Computed values

Q: What does DFT-r2SCAN give for La2CoGa6 (No. 225) (remark: the magnetic order is undecided)?
A: The net magnetic moment is 0.00 μB/atom.